Within r2SCAN-D4//ωB97X-D3(BJ), the pre-reaction complex of the gas-phase oxidative addition Rh(CH2CHCH2)(CO) + HF → RhH(CH2CHCH2)F(CO) (spin-zero state) (remark: not checked against measurements) is found to have a relative enthalpy ΔH at 298 K (isolated reactants taken as zero) of -39.2 kJ/mol.

Within rev-vdW-DF2, the band of the Si-O stretch of OH bonded to Ru and Si (mixed with the C-C stretch of CH2 bonded to two C; 2 modes per cell) at the reacting site after the step Ru(chd)(CO)3 → Ru(chd)(CO)2* + CO (chd = 1,3-cyclohexadiene) on α-cristobalite SiO2(101) slab bearing 4.9 single silanols (≡Si-OH) per square nanometer of surface (1.6 nm² surface cell) (remark: the product may have lower forms) is found to have a ⟨d⟩ of the stretching bonds of 1.662 Å.

The (C_{B}–Va_{N}) defect complex in c-boron nitride (charge +1, spin 1/2, about C3v symmetry, nucleus: B with 4 N at 1.56 to 1.57 Å, 5.25 Å from the atom with the most spin, mean of 3 alike) was studied in r2SCAN on HSE06 geometries, where its ¹¹B quadrupolar coupling constant CQ equals 0.25 MHz and its ∫(ρ↑ − ρ↓) dV over the atom's Voronoi cell equals 0.004 electrons.

vacancy-compensated ZrO2:Al (space group Pca21, 12.5 at.% Al on a cation basis, 3.12% of O sites empty, dopants filling neighboring cation planes ⊥ c in turn) (homogeneous switching, Pca2_1 → Pbcm → Pca2_1 with O crossing the cation planes, stress-free Zr28Al4O62 cell) was studied in PBEsol (remark: the same calculation in r2SCAN+rVV10 missed its lab check; the polar phase is strongly distorted; real films switch at far lower fields), where its intrinsic Ec from the steepest slope of the path (forward) equals 13.1 MV/cm and its backward intrinsic coercive field (maximum-slope estimate from the switching path) equals 13.1 MV/cm.

the aqueous cleavage of the Y-O bond of YCl2(H2O)-OY(OH)2(H2O) (a cluster model of Y2O3) by HCl (3 further explicit waters, etchant at 1 mol/L, its parts already together, a path on which the metal first binds the new group) was studied in B3LYP-D4/C-PCM (remark: this method missed its lab check; the metal has fewer neighbors than in many solids, so may react far more easily than its film; the metal may hold too few waters; ωB97M-V's barriers on metals are below measured ones; forms with a further bridge, which can be much lower, were left out), where its G(top) − G(bottom) at 25 °C for the two points that set the ωB97M-V barrier equals 43.4 kJ/mol.

Within r2SCAN with half a core hole, an O atom (of a hydroxyl; neighbours Ga at 1.95 Å (which has 4 O), Ga at 2.24 Å (5 O), In at 2.24 Å (6 O); H at 0.995 Å; 0.99 Å from the defect) at interstitial H (charge +1; as a hydroxyl; nearest metals Ga at 2.4 Å, Ga at 2.5 Å, Ga at 2.6 Å, In at 2.8 Å and Ga at 2.8 Å) in amorphous In-Ga oxide (In:Ga = 1:5) (1 eV broadening, energy scale calibrated to ZnO's measured peak) (remark: such values missed their lab check; a learned potential made the glass) is found to have an O K-edge absorption threshold (taken at a cross-section of 0.25 Mb) of 533.83 eV, an O K-edge XAS intensity-weighted average energy (IWAE, 528–548 eV) of 540.58 eV, a X-ray absorption peak energy Ep (O K edge, 1st of 2 peaks) of 538.1 eV and an E_peak (O K-edge XAS, 2nd of 2 peaks) of 541.6 eV.

Ir(Me-amd)(CO)2 adsorbed on Ir(111) precovered with 1.9 Me-amd per nm² (1.61 nm² cell, Me-amd: N,N'-dimethylacetamidinate) was studied in r2SCAN+rVV10//rev-vdW-DF2 (remark: the same calculation in rev-vdW-DF2 missed its lab check on clean surfaces), where its ΔE_ads (negative for stable adsorption) equals -3.77 eV and its ΔΔE_ads vs. clean surface (positive = weaker binding) equals 0.19 eV.

The band of the Hf-F stretch of F bonded to two Hf (3 modes per cell) on F-covered amorphous HfO2 (6.7 F nm⁻²) (1.2 nm² surface cell) was studied in rev-vdW-DF2 (remark: not checked against measurements; one small patch, and a learned potential made the glass; less sure, as it couples to atoms that were held), where its infrared intensity per cell for polarization perpendicular to the surface equals 64 km/mol.

gaseous AlMe(CF3) (name: methyl(trifluoromethyl)aluminium) was studied in G0W0@ωB97X-D3(BJ)//ωB97X-D3(BJ) (remark: not checked against measurements), where its negative of the energy of occupied level 7 relative to vacuum, counted from the highest, degenerate levels grouped equals 14.7 eV, its negative of the energy of occupied level 8 relative to vacuum, counted from the highest, degenerate levels grouped equals 15.2 eV, its negative of the energy of occupied level 9 relative to vacuum, counted from the highest, degenerate levels grouped equals 16.3 eV, its negative of the energy of occupied level 10 relative to vacuum, counted from the highest, degenerate levels grouped equals 18.8 eV, its negative of the energy of occupied level 11 relative to vacuum, counted from the highest, degenerate levels grouped equals 19.4 eV and its negative of the energy of occupied level 12 relative to vacuum, counted from the highest, degenerate levels grouped equals 22.6 eV.

Within r2SCAN with semicore states, an O atom (bonded to 1 Ga and 2 Zn at 1.80 to 1.95 Å) in amorphous In-Ga-Zn oxide (In:Ga:Zn = 3:2:1) (defect-free, quenched sample 8) (remark: such values missed their lab check; a learned potential made the glass) is found to have an electric quadrupole coupling constant C_Q of the O-17 nucleus of 3.76 MHz.

the elementary step SiH2Br2* + * → SiH2Br* + Br* on Mo(321) was studied in r2SCAN+rVV10//rev-vdW-DF2 (remark: not checked against measurements), where its surface reaction energy ΔE, each adsorbate in its own cell equals -3.60 eV.

Within r2SCAN, RuSi (Pm-3m) (under a constant hydrostatic pressure of 8 GPa, in tension along [100], other stresses relaxed, stress and strain counted from the hydrostatic state) is found to have a smallest Christoffel matrix eigenvalue ρv² over all directions at 7.5% tensile strain of 56.0 GPa and a smallest Christoffel matrix eigenvalue ρv² over all directions at 8.8% tensile strain of 48.0 GPa.